Simulation summary

Crystal, Symmetry, System, Method, off-center displacement of La (charge state +1) [Å]
ordered Hf0.5Zr0.5O2, P-1, "La_{Hf}, ordered alloy", DD-RSH-CAM, 0.27